Computed values

| compound | symmetry | case | functional | remark | result |
|---|---|---|---|---|---|
| orthorhombic S<sub>3</sub>Sr<sub>2</sub>Zn | Pnma, No. 62 | Li<sub>Zn</sub> | r2SCAN with HSE06 band edges | - | (-1/0) defect level above the top of the valence band 0.55 eV; (-1/0) defect level below the bottom of the conduction band 2.82 eV |
| monoclinic F<sub>5</sub>LiTi | C2/c, No. 15 | V<sub>Li</sub> | r2SCAN with HSE06 band edges | further charges may be stable | (-1/+1) defect level above the top of the valence band 1.50 eV; (-1/+1) defect level below the bottom of the conduction band 4.87 eV |
| monoclinic HgMg<sub>2</sub>Te<sub>3</sub> | Cc, No. 9 | Mg<sub>Hg</sub>, at the defect's most favorable μ limit | r2SCAN+rVV10 with HSE06 band edges | - | formation energy for E<sub>F</sub> in the middle of the band gap -0.03 eV |
| tetragonal BMo<sub>2</sub> (001) surface | - | terminated by a half layer of B over 2 Mo | DFT-r2SCAN | - | surface energy 3.00 J/m² |